Relaxed structures from a DFT study of an ordered monolayer of the phosphonic acid C11H23O3P (R-PO(OH)2 → RPO3H* + H*, R = undec-10-enyl, H* on a surface anion) on bare anatase TiO2(101)

They can include metastable forms, forms that only their symmetry keeps from distorting, and reference structures, such as a clean host or a free molecule. Many lattices were held, and may come from another functional. Learned potentials proposed many of the starting structures, and made any amorphous part.

A slab (11 C, 23 H, 35 O, 1 P and 16 Ti atoms), relaxed in rev-vdW-DF2 with the first 12 atoms held:
86
Lattice="1.8875 5.1237 0 -7.5501 0 0 0 0 48" pbc="T T F"
O -3.777 1.525 1
O -0.002 1.525 1
O -5.664 3.627 1.66
O -1.889 3.627 1.66
Ti -3.776 3.12 1.878
Ti -0.001 3.12 1.878
Ti -3.777 0.345 2.408
Ti -0.002 0.345 2.408
O -3.777 5.083 2.402
O -0.002 5.083 2.402
O -3.776 2.171 3.378
O -0.001 2.171 3.378
O -5.663 5.036 4.479
O -1.895 5.033 4.483
Ti -0.005 1.649 5.324
Ti -3.781 1.657 5.321
O -5.666 2.07 5.397
O -1.894 2.072 5.394
O -3.778 3.565 5.996
O -0.007 3.568 5.976
Ti -5.67 3.934 6.077
Ti -1.89 3.934 6.072
O -3.774 0.631 6.889
O -0.015 0.637 6.889
O -5.689 3.552 8.027
O -1.872 3.558 8.062
Ti -3.784 0.245 8.809
Ti -0.009 0.225 8.83
O -5.672 0.622 8.92
O -1.896 0.638 8.953
O -3.779 2.123 9.502
O -0.013 2.099 9.584
Ti -5.673 2.486 9.652
Ti -1.897 2.487 9.675
O -5.678 4.299 10.395
O -1.901 4.346 10.443
O -5.585 2.118 11.57
O -1.975 2.17 11.647
Ti -1.952 4.007 12.329
Ti -5.636 3.942 12.36
O -3.775 4.35 12.499
O -0.031 4.337 12.495
O -0.012 0.798 12.816
Ti -1.842 1.005 13.198
O -3.795 0.678 13.303
Ti -5.672 1.198 13.269
O -5.64 2.917 13.909
O -1.959 2.903 14.08
H -2.786 3.061 14.584
O -1.348 0.41 15.048
O -6.292 0.566 15.094
H -0.658 2.822 15.616
P -0.07 0.757 15.847
O -0.229 2.278 16.329
H -5.186 3.062 16.274
H -3.779 3.862 17
C -4.839 3.601 17.171
C -5.654 4.894 17.343
H -4.465 0.856 17.357
H 0.853 4.662 17.616
H -7.12 0.404 18.143
H -3.083 1.648 18.123
C -4.154 1.4 18.271
C -4.962 2.693 18.394
H -6.03 2.448 18.546
H -1.836 3.773 18.511
H -4.639 3.241 19.3
H -0.512 4.614 19.321
C -1.58 4.341 19.427
C -4.305 0.494 19.495
H -5.371 0.227 19.63
H -1.191 1.6 19.658
H -4.03 1.062 20.405
H 0.155 2.406 20.477
C -0.918 2.156 20.576
C -1.745 3.438 20.65
H -2.814 3.176 20.766
H 1.303 4.479 20.783
H -1.471 4 21.564
C 1.522 5.073 21.681
C -1.107 1.247 21.799
H -2.19 1.039 21.912
H -4.629 3.651 22.408
C -5.136 4.607 22.559
H -0.79 1.779 22.714
H -6.771 0.039 23.467

A slab (11 C, 23 H, 35 O, 1 P and 16 Ti atoms), relaxed in rev-vdW-DF2 with the first 12 atoms held:
86
Lattice="1.8875 5.1237 0 -7.5501 0 0 0 0 48" pbc="T T F"
O -3.777 1.525 1
O -0.002 1.525 1
O -5.664 3.627 1.66
O -1.889 3.627 1.66
Ti -3.776 3.12 1.878
Ti -0.001 3.12 1.878
Ti -3.777 0.345 2.408
Ti -0.002 0.345 2.408
O -3.777 5.083 2.402
O -0.002 5.083 2.402
O -3.776 2.171 3.378
O -0.001 2.171 3.378
O -5.662 5.036 4.479
O -1.892 5.033 4.485
Ti -0.003 1.649 5.32
Ti -3.778 1.654 5.32
O -5.663 2.073 5.391
O -1.891 2.07 5.397
O -3.774 3.564 5.996
O -0.004 3.569 5.977
Ti -5.665 3.93 6.08
Ti -1.887 3.932 6.081
O -3.778 0.634 6.889
O -0.002 0.639 6.888
O -5.683 3.555 8.029
O -1.869 3.564 8.067
Ti -0.007 0.24 8.816
Ti -3.772 0.253 8.809
O -5.666 0.626 8.934
O -1.889 0.662 8.932
O -3.772 2.133 9.511
O -0.007 2.099 9.597
Ti -5.666 2.486 9.662
Ti -1.89 2.501 9.696
O -5.706 4.311 10.387
O -1.851 4.357 10.439
O -5.568 2.144 11.581
O -1.985 2.196 11.671
Ti -5.627 4 12.323
Ti -1.923 4.066 12.339
O -3.77 4.43 12.415
O -0.005 4.404 12.509
O 0.004 0.817 12.841
O -3.782 0.673 13.342
Ti -1.823 1.086 13.251
Ti -5.663 1.208 13.272
O -5.624 2.955 13.906
O -1.958 2.943 13.995
H -1.833 3.244 14.912
O -6.24 0.597 15.101
O -1.291 0.642 15.133
H -5.648 3.338 15.395
P 0.018 0.287 15.884
O -5.677 3.878 16.274
H 0.201 2.217 17.247
H -2.703 1.781 17.264
C 0.087 1.138 17.459
H -6.508 0.809 17.905
C -2.279 1.811 18.285
H 0.448 4.939 18.266
C -1.091 0.854 18.405
H -4.971 2.67 18.527
H -1.928 2.85 18.453
H -3.804 0.48 19.044
C -3.354 1.457 19.316
H -0.715 0.901 19.442
C -4.465 2.49 19.493
H 0.391 3.166 19.758
H -4.02 3.461 19.791
H -5.893 1.067 20.291
H -2.864 1.294 20.296
C -5.483 2.063 20.555
C 0.916 3.052 20.726
H -1.759 3.565 20.778
H 1.326 4.051 20.968
H -4.966 1.929 21.523
H -0.426 1.606 21.624
C -0.099 2.65 21.797
C -1.332 3.566 21.802
H -1.029 4.608 22.007
H -2.686 2.088 22.73
H 0.378 2.659 22.794
C -2.394 3.147 22.771
C -2.999 3.949 23.651
H -2.736 5.009 23.729
H -3.775 3.582 24.326
